Fr2K4I4BrCl [Cm] by HSE06 hybrid DFT (remark: doubtful: it includes the strain energy of another functional's geometry) -> enthalpy of mixing ΔH_mix from the Cm end members FrK2I2Br and FrK2I2Cl 1.140 meV per atom